DFT results

| crystal | space group | method | remark | energy relative to the P-3m1 structure [meV/atom] |
|---|---|---|---|---|
| ScAgTe₂ | R3m | rev-vdW-DF2 | - | 10.18 |
| tetragonal GeP | - | DFT (LDA) | doubtful: it includes the strain energy of another functional's geometry | -2.82 |
| Hf2N | R-3m | RPA@r²SCAN | - | 95.24 |
| MgZn₂O₃ | Imm2 | rigid-ion Morse (force field) | - | 103.0 |